1. CrLiKCl6 [C2, monoclinic]: r2SCAN+U+rVV10 K 3p orbital occupancy per atom 6.0, occupied K 3p band center relative to the valence band maximum -11.31 eV, Cr 3d orbital occupancy per atom 4.4, occupied Cr 3d band center relative to the valence band maximum -2.51 eV, Cl 3p orbital occupancy per atom 5.5, occupied Cl 3p band center relative to the valence band maximum -1.55 eV